First-principles data

compound  space group  case  method  remark  result
initially bare Pt(110), after adsorbing 13.8 Cl per nm²  -  removal of one surface atom as PtCl3(g), 0.87 nm² cell  rev-vdW-DF2//r2SCAN+rVV10  not checked against measurements; a rebuilt layer, which a real surface needn't reach; an upper bound  energy of removal at the most favourable site found, using surface ligands where any are needed 2.60 eV
silicon  Fd-3m  ordered alloy formed by replacing 1 out of every 32 Si atoms with Sn, neutral Si31Sn supercell, space group I-43m, uniaxial tension along [111], all other stress components relaxed  r2SCAN  -  σ_true (tension, ε = 15%) 19.8 GPa; σ_true (tension, ε = 17.5%) 20.4 GPa; σ_true (tension, ε = 20%) 20.3 GPa; σ_true (tension, ε = 22.5%) 6.96 GPa
amorphous SiO2 with 4.1 OH per 100 Å² of surface  -  reaction O-[C4H12NSi]* + RuCp2 → O-Ru(C5H5)* + [C4H12NSi]C5H5 (RuCp2 = bis(cyclopentadienyl)ruthenium) at a full inhibitor layer of bis(dimethylamino)dimethylsilane (bound by SiMe2(NMe2)2 + H* → SiC4H12N* + C2H7N; 2.1 per nm²), supercell area of 1.45 nm²  r2SCAN+rVV10  not checked against measurements; one patch of a glass that a learned potential made; the slab has a lower form  reaction energy before product desorption, relative to the separated reactants 3.07 eV; overall energy change of reaction from isolated reactants to isolated products 3.61 eV
CuAu-I ordered GaInAs2  P-4m2  silicon–vacancy complex (Si_Ga–V_Ga), chemically ordered alloy, most stable configuration at every charge state  HSE06  not checked against measurements  relaxation volume (charge state -1, electron reservoir at the VBM) -16.2 Å³; relaxation volume for q = -1, E_F at the CBM -32.9 Å³; dΔE_f/dε for (001) in-plane biaxial strain (positive in tension), q = -1, ε_F = 0 at the VBM 45 meV/%; min. dE_f/dε over orientations (uniaxial stress ∥ [100], tetragonal cell, tensile ε > 0, q = -1, E_F = E_VBM) 17 meV/%; formation energy change per unit tensile strain under uniaxial stress along [100] (tetragonal axes), highest value over orientations, q = -1, E_F at the valence band maximum 28 meV/%
clean Ru(0001)  -  reaction RuCp2 → C10H9Ru* + H* (by C-H scission; RuCp2 = bis(cyclopentadienyl)ruthenium) at a full inhibitor layer of bis(dimethylamino)dimethylsilane (bound by SiMe2(NMe2)2 → SiC6H17N2* + ½ H2; 1.9 per nm²), 1.57 nm² periodic slab, gas held at 10 Pa  transition-state theory on rev-vdW-DF2//r2SCAN+rVV10  not checked against measurements; an unconfirmed saddle; assumes that the H is carried off; the inhibitors move aside, over an unknown barrier; with estimated vibrations  log10 of the net rate per site in s⁻¹ at 150 °C, ignoring competing reactions -8.4; log10 of the net rate per site in s⁻¹ at 250 °C, ignoring competing reactions -6.9; log10 of the net rate per site in s⁻¹ at 350 °C, ignoring competing reactions -5.8
4H-silicon carbide  -  interstitial nitrogen (N_i), 4H polytype, charge 0, spin 1/2, about Cs symmetry, nucleus: N with 1 C at 1.37 Å and 2 Si at 1.69 to 1.71 Å, part of the defect, 1.37 Å from the atom with the most spin  PBEsol on HSE06 geometries  -  ¹⁴N Fermi contact hyperfine constant -2.28 MHz; nitrogen-14 anisotropic hyperfine parameter (A∥ − a)/2 4.39 MHz; ¹⁴N NQCC -3.07 MHz; spin density integrated over the atom's Voronoi cell 0.077 electrons
aluminum nitride  -  boron-for-aluminum substitution (B_Al), charge +1, spin 1/2, about Cs symmetry, nucleus: Al with 4 N at 1.86 to 1.88 Å, 1.88 Å from the atom with the most spin, mean of 2 alike  PBEsol on HSE06 geometries  the isotropic part lacks core polarization  isotropic component of the aluminum-27 hyperfine interaction -23.8 MHz; b(²⁷Al) = (A_∥ − A_iso)/2 0.94 MHz
the reaction CH3CH(CH2)CH3* → CH3C(CH2)CH3* + H* on Al/Sc-terminated Al3Sc(111)  -  -  rev-vdW-DF2  not checked against measurements  ΔE_r (each adsorbed species calculated separately) 0.19 eV